{"compound": "orthorhombic YCuHfS4", "space_group": "Imma, no. 74", "method": "HSE", "electronic part of the relative permittivity (εel)": 7.09, "RI": 2.66, "Δn": 0.099, "reflectivity below the band gap": 0.206, "clamped-ion polarisability [Å³ per formula unit]": 24.1}
{"compound": "Pb2Fe(CN)6", "space_group": "P-3", "method": "HSE", "electronic part of the relative permittivity (εel)": 3.74, "RI": 1.93, "Δn": 0.095, "reflectivity below the band gap": 0.101, "clamped-ion polarisability [Å³ per formula unit]": 26.4}